DFT results

CaGe₂Pd₄Sr (space group P6̄m2)
functional: r2SCAN meta-GGA
bulk modulus: 68 GPa